[r2SCAN-D4//ωB97X-D3(BJ)] gas-phase dissociative electron attachment e⁻ + Co(acac)3 → Co(acac)2 + acac⁻, acac: acetylacetonato (remark: not checked against measurements): thermochemical threshold at 0 K = -0.13 eV
[ωB97M-V//ωB97X-D3(BJ)] gas-phase ion-pair formation e⁻ + ZrCpMe3 → ZrMe3⁺ + Cp⁻ + e⁻ (remark: not checked against measurements): thermochemical threshold at 0 K = 8.99 eV
[ωB97M-V//ωB97X-D3(BJ)] gas-phase dissociative electron attachment e⁻ + ZrF4(PMe3) → ZrF3(PMe3)⁻ + F (remark: not checked against measurements; a ground state's spin is unsure): thermochemical threshold at 0 K = 6.41 eV
[PBE0-D3(BJ)//ωB97X-D3(BJ)] gas-phase dissociative electron attachment e⁻ + AsH2(NEt2) → AsH(NEt2)⁻ + H (remark: not checked against measurements): thermochemical threshold at 0 K = 1.82 eV
[B2GP-PLYP-D3(BJ)//ωB97X-D3(BJ)] gas-phase dissociative electron attachment e⁻ + Y(MeCp)3 → Y(MeCp)2⁻ + MeCp (remark: not checked against measurements): thermochemical threshold at 0 K = 3.91 eV
[B2GP-PLYP-D3(BJ)//ωB97X-D3(BJ)] gas-phase dissociative electron attachment e⁻ + GeMe(OMe)3 → GeMe(OMe)2 + OCH3⁻ (remark: not checked against measurements): thermochemical threshold at 0 K = 2.51 eV
[CCSD(T)//ωB97X-D3(BJ)] dipolar dissociation (DD) channel e⁻ + SiCl3I → Cl⁻ + [SiCl2I]⁺ + e⁻ (gas phase) (remark: not checked against measurements): thermochemical threshold at 0 K = 8.58 eV
[B2GP-PLYP-D3(BJ)//ωB97X-D3(BJ)] process e⁻ + Ru(CO)2(PF3) → Ru(CO)(PF3)⁻ + CO (DEA, gas phase) (remark: not checked against measurements): thermochemical threshold at 0 K = 0.13 eV
[r2SCAN-D4//ωB97X-D3(BJ)] gas-phase dissociative ionization e⁻ + Mo(PhEt)2 → Mo(PhEt) + PhEt⁺ + 2 e⁻, PhEt: ethylbenzene (remark: not checked against measurements): thermochemical threshold at 0 K = 12.12 eV
[r2SCAN-D4//ωB97X-D3(BJ)] gas-phase dissociative electron attachment e⁻ + GeF4(PMe3) → GeF4⁻ + PMe3 (remark: not checked against measurements): thermochemical threshold at 0 K = -0.57 eV
[r2SCAN-D4//ωB97X-D3(BJ)] dipolar dissociation (DD) channel e⁻ + PtBr3 → Br⁻ + [PtBr2]⁺ + e⁻ (gas phase) (remark: not checked against measurements; a ground state's spin is unsure): thermochemical threshold at 0 K = 8.40 eV
[PBE0-D3(BJ)//ωB97X-D3(BJ)] process e⁻ + CF3CH2 → CF3⁻ + CH2 (DEA, gas phase), parent molecule: 2,2,2-trifluoroethyl radical (remark: not checked against measurements): thermochemical threshold at 0 K = 3.00 eV
[ωB97M-V//ωB97X-D3(BJ)] e + CoF(OH) → F + Co(OH)+ + 2e (dissociative ionization, gas phase) (remark: not checked against measurements): thermochemical threshold at 0 K = 13.36 eV
[CCSD(T)//ωB97X-D3(BJ)] ion-pair dissociation of gaseous Ru(CO) into Ru⁻ and CO⁺ by electron impact (remark: not checked against measurements; an atom's spin-orbit lowering may be too small): thermochemical threshold at 0 K = 14.89 eV
[ωB97M-V//ωB97X-D3(BJ)] SH⁻ + Nb(SH)3 fragmentation channel in DEA to gaseous Nb(SH)4 (remark: not checked against measurements): thermochemical threshold at 0 K = 1.13 eV
[ωB97M-V//ωB97X-D3(BJ)] the gas-phase dissociative electron attachment e⁻ + Ge(GeH3)Cl3 → Ge(GeH3)Cl2⁻ + Cl (remark: not checked against measurements): thermochemical threshold at 0 K = 0.73 eV
[r2SCAN-D4//ωB97X-D3(BJ)] GeH2⁺ (weakly bound adduct) + Cl⁻ channel in electron-impact dipolar dissociation of gas-phase GeH2Cl (remark: not checked against measurements): thermochemical threshold at 0 K = 8.60 eV
[ωB97M-V//ωB97X-D3(BJ)] gas-phase dissociative ionization e⁻ + HfCp(NH2)2 → HfCp(NH2) + NH2⁺ + 2 e⁻ (remark: not checked against measurements; spin-contaminated): thermochemical threshold at 0 K = 15.45 eV
[PBE0-D3(BJ)//ωB97X-D3(BJ)] gas-phase ion-pair formation e⁻ + RhCp(PF3) → Rh(PF3)⁺ + Cp⁻ + e⁻ (remark: not checked against measurements; a ground state's spin is unsure): thermochemical threshold at 0 K = 8.82 eV
[PBE0-D3(BJ)//ωB97X-D3(BJ)] dissociative attachment process e + GeH3F → H⁻ + GeH2F in the gas phase (remark: not checked against measurements): thermochemical threshold at 0 K = 2.85 eV
[B2GP-PLYP-D3(BJ)//ωB97X-D3(BJ)] gas-phase dissociative ionization e⁻ + AcOtBu → CH3C(O)OC(CH3)2⁺ + CH3 + 2 e⁻, parent molecule: tert-butyl acetate (remark: this method's mean absolute error is over its lab check's limit): thermochemical threshold at 0 K = 9.89 eV
[PBE0-D3(BJ)//ωB97X-D3(BJ)] the gas-phase ion-pair formation e⁻ + GaH2F → GaH2⁺ + F⁻ + e⁻ (remark: not checked against measurements): thermochemical threshold at 0 K = 9.34 eV
[PBE0-D3(BJ)//ωB97X-D3(BJ)] gas-phase ion-pair formation e⁻ + n-C6H14 → nBu⁺ (rearranged) + C2H5⁻ + e⁻, parent molecule: hexane (remark: not checked against measurements): thermochemical threshold at 0 K = 11.01 eV
[PBE0-D3(BJ)//ωB97X-D3(BJ)] e + InF2Cl → Cl + InF2+ + 2e (dissociative ionization, gas phase) (remark: not checked against measurements): thermochemical threshold at 0 K = 12.56 eV